Ge2As2O5 (P-3m1) by rev-vdW-DF2 → DOS within ~0.2 eV of EF 0.055 states/eV per atom
CoPtCu₂ (Cmmm), fixed CoNiCu₂ cell by DFT (LDA) → DOS within ~0.2 eV of EF 1.033 states/eV per atom, Fermi-surface average of vF 2.991 10⁵ m/s, spin polarization around the Fermi energy -61.79 %, largest on-site spin moment 1.510 μB
TiMoTe4 (P-6m2), +1.5% shear strain between [11-20] and [0001] by DFT (LDA) → DOS within ~0.2 eV of EF 0.359 states/eV per atom, elastic strain energy 0.342 meV per atom, shear component of the stress tensor 0.288 GPa
RuCoNiSi₆ (I4mm) by DFT (PBE) → DOS within ~0.2 eV of EF 0.346 states/eV per atom
Ni₄ZnO₅ (Immm), under biaxial strain of -1.5% in the (001) plane by DFT (PBE) → DOS within ~0.2 eV of EF 0.451 states/eV per atom, spin polarization around the Fermi energy 3.55 %, largest on-site spin moment 1.490 μB
Sc₂Ta₂Al₃ (P6/mmm), under biaxial strain of +0.5% in the (0001) plane by DFT (PBE) → DOS within ~0.2 eV of EF 0.578 states/eV per atom
Mo₂CrN₃ (P3̄m1), 1.5 GPa by rSCAN → DOS within ~0.2 eV of EF 0.480 states/eV per atom, spin polarization around the Fermi energy 19.62 %, largest on-site spin moment 2.729 μB
Hf4CN3 (C2/m), +3% biaxial strain in the (001) plane by optB88-vdW → DOS within ~0.2 eV of EF 0.279 states/eV per atom
Ag₃Cu₃Ga₂ (P6̄m2) by DFT (PBE) → DOS within ~0.2 eV of EF 0.314 states/eV per atom
Ni₃Ag₃Sn₂ (P4mm), 10 GPa by DFT (r2SCAN) → DOS within ~0.2 eV of EF 0.412 states/eV per atom
ScNbSn₄ (F222) by DFT (r2SCAN) → DOS within ~0.2 eV of EF 0.372 states/eV per atom
Pt₃Fe₃Co₂ (P4̄m2), fixed Mn₃Fe₃Co₂ cell by DFT (LDA) → DOS within ~0.2 eV of EF 1.280 states/eV per atom, spin polarization around the Fermi energy -21.06 %, largest on-site spin moment 2.138 μB
WAl₃ (I4/mmm) by RPBE → DOS within ~0.2 eV of EF 0.676 states/eV per atom, Fermi-surface average of vF 3.771 10⁵ m/s
TiNbCo₄ (F4̄3m), under biaxial strain of -0.75% in the (001) plane by DFT (LDA) → DOS within ~0.2 eV of EF 1.584 states/eV per atom, largest on-site spin moment 0.000 μB
ordered Ta₁.₅Nb₁.₅C₂ (P3m1) by DFT (LDA) → DOS within ~0.2 eV of EF 0.585 states/eV per atom
YAu (Pm3̄m), fixed YCu cell by DFT (r2SCAN) → DOS within ~0.2 eV of EF 0.503 states/eV per atom, Fermi-surface average of vF 7.104 10⁵ m/s
ordered Sn₀.₄Ge₀.₂Si₀.₄ (R3m), under biaxial strain of -2% in the (0001) plane by DFT (PBEsol) → DOS within ~0.2 eV of EF 0.058 states/eV per atom, elastic strain energy 9.830 meV per atom, average in-plane stress (tensile positive) -3.004 GPa
Hf₂Nb₂VC₅ (R3m) by DFT (PBEsol) → DOS within ~0.2 eV of EF 0.361 states/eV per atom
Zn₃In (Pm3̄m) by DFT (PBEsol) → DOS within ~0.2 eV of EF 0.299 states/eV per atom, Fermi-surface average of vF 15.59 10⁵ m/s
GaY₂BAs₄ (Pm) by optB88-vdW → DOS within ~0.2 eV of EF 0.147 states/eV per atom
TiNbO4 (P-4m2), at 6 GPa by optB88-vdW → DOS within ~0.2 eV of EF 0.717 states/eV per atom, spin polarization around the Fermi energy 84.04 %, largest on-site spin moment 0.473 μB
PbZn2Se3 (Immm), on the lattice of HgZn2Se3 by DFT (LDA) → DOS within ~0.2 eV of EF 0.148 states/eV per atom
Se (C2/m), at 2 GPa by TPSS (remark: doubtful) → DOS within ~0.2 eV of EF 0.129 states/eV per atom
dicobalt silicide (P6₃/mmc) by AM05 → DOS within ~0.2 eV of EF 0.916 states/eV per atom
MnP-type platinum monogermanide by DFT (PBE) → DOS within ~0.2 eV of EF 0.240 states/eV per atom
HfW₄C₅ (R3̄m) by DFT (PBEsol) (remark: doubtful) → DOS within ~0.2 eV of EF 0.419 states/eV per atom
Co₃Ag₃In₂Bi₂ (Pmm2) by DFT (PBEsol) → DOS within ~0.2 eV of EF 0.526 states/eV per atom, spin polarization around the Fermi energy -36.21 %, largest on-site spin moment 1.254 μB
Ca2RuNbO6 (I4/m) by DFT (LDA) → DOS within ~0.2 eV of EF 0.403 states/eV per atom, spin polarization around the Fermi energy -76.12 %, largest on-site spin moment 0.766 μB
scandium monogermanide (Cmcm) by DFT (r2SCAN) → DOS within ~0.2 eV of EF 0.470 states/eV per atom, Fermi-surface average of vF 4.742 10⁵ m/s
CdSnS₃, ultrathin sheet, -0.75% in-plane biaxial strain by DFT (PBEsol) → DOS within ~0.2 eV of EF 0.321 states/eV per atom
WNb₂C₃ (P3̄m1), under biaxial strain of +1% in the (0001) plane by DFT (PBEsol) → DOS within ~0.2 eV of EF 0.410 states/eV per atom
ordered TiSi₀.₅Ge₀.₅ (Pmmm), +2.25% shear deformation between [001] and [010] by DFT (PBEsol) → DOS within ~0.2 eV of EF 0.567 states/eV per atom, elastic strain energy -0.721 meV per atom, shear component of the stress tensor -0.575 GPa